{"formula": "BaSe3", "sg": "P-421m", "xc": "diffusion Monte Carlo on cohesion (with LDA's fixed nodes)", "cohesive energy by diffusion Monte Carlo [eV per atom]": 3.64}
{"formula": "β-Mg3As2", "sg": "P-3m1, no. 164", "xc": "diffusion Monte Carlo on cohesion (with LDA's fixed nodes)", "cohesive energy by diffusion Monte Carlo [eV per atom]": 2.79}
{"formula": "La2Al3Br15", "sg": "R32, no. 155", "xc": "diffusion Monte Carlo on cohesion (with LDA's fixed nodes)", "cohesive energy by diffusion Monte Carlo [eV per atom]": 3.68}
{"formula": "MgSeO4", "sg": "Cmcm, no. 63", "xc": "diffusion Monte Carlo on cohesion (with LDA's fixed nodes)", "cohesive energy by diffusion Monte Carlo [eV per atom]": 4.12}
{"formula": "K2SiSe3", "sg": "C2/m", "xc": "diffusion Monte Carlo on cohesion (with LDA's fixed nodes)", "cohesive energy by diffusion Monte Carlo [eV per atom]": 3.51}
{"formula": "LiBeN", "sg": "P2_1/c, no. 14", "xc": "diffusion Monte Carlo on cohesion (with LDA's fixed nodes)", "cohesive energy by diffusion Monte Carlo [eV per atom]": 4.26}
{"formula": "ScHO", "sg": "F-43m", "xc": "diffusion Monte Carlo on cohesion (with LDA's fixed nodes)", "cohesive energy by diffusion Monte Carlo [eV per atom]": 5.36}
{"formula": "Li6SiS4I2", "sg": "P1, no. 1", "xc": "diffusion Monte Carlo on cohesion (with LDA's fixed nodes)", "cohesive energy by diffusion Monte Carlo [eV per atom]": 3.60}
{"formula": "cubic CsPbF3", "sg": "Pm-3m, no. 221", "xc": "diffusion Monte Carlo on cohesion (with LDA's fixed nodes)", "cohesive energy by diffusion Monte Carlo [eV per atom]": 3.92}
{"formula": "alpha-TeO2", "sg": "P41212", "xc": "diffusion Monte Carlo on cohesion (with LDA's fixed nodes)", "cohesive energy by diffusion Monte Carlo [eV per atom]": 3.53, "observed": "cohesive energy = 241.8 kcal/mol"}
{"formula": "elpasolite Cs2NaLaBr6", "sg": "Fm-3m", "xc": "diffusion Monte Carlo on cohesion (with LDA's fixed nodes)", "cohesive energy by diffusion Monte Carlo [eV per atom]": 3.73}
{"formula": "Sb2O5", "sg": "C2/c, no. 15", "xc": "diffusion Monte Carlo on cohesion (with LDA's fixed nodes)", "cohesive energy by diffusion Monte Carlo [eV per atom]": 4.32, "observed": "cohesive energy = 4.2 eV per atom"}
{"formula": "Rb2SF6", "sg": "C2/m, no. 12", "xc": "diffusion Monte Carlo on cohesion (with LDA's fixed nodes)", "cohesive energy by diffusion Monte Carlo [eV per atom]": 3.23}
{"formula": "ZrTe3I2O18", "sg": "P-3, no. 147", "xc": "diffusion Monte Carlo on cohesion (with LDA's fixed nodes)", "cohesive energy by diffusion Monte Carlo [eV per atom]": 3.40}
{"formula": "KBrO3", "sg": "R3m, no. 160", "xc": "diffusion Monte Carlo on cohesion (with LDA's fixed nodes)", "cohesive energy by diffusion Monte Carlo [eV per atom]": 2.71}
{"formula": "RbIO3", "sg": "R3m, no. 160", "xc": "diffusion Monte Carlo on cohesion (with LDA's fixed nodes)", "cohesive energy by diffusion Monte Carlo [eV per atom]": 2.98}